DFT results

- MnP-type vanadium arsenide, +2% biaxial strain in the (010) plane: LDA density of states within about 0.2 eV of the Fermi level 0.643 states/eV per atom
- NiAs-type titanium monosulfide: PBE density of states within about 0.2 eV of the Fermi level 0.610 states/eV per atom, mean Fermi velocity 2.679 10⁵ m/s, energy relative to the R-3m structure -88.17 meV/atom
- rhombohedral HgPSe$_2$ [R$\bar{3}$m]: PBE+D3 density of states within about 0.2 eV of the Fermi level 0.493 states/eV per atom, mean Fermi velocity 6.798 10⁵ m/s
- trigonal MoTaC$_2$ [P$\bar{3}$m1]: PBEsol density of states within about 0.2 eV of the Fermi level 0.555 states/eV per atom, mean Fermi velocity 3.982 10⁵ m/s, shear modulus (Hill average) 203.7 GPa, Young's modulus (Hill average) 508.1 GPa, elastic constant C11 539.1 GPa, elastic constant C12 143.9 GPa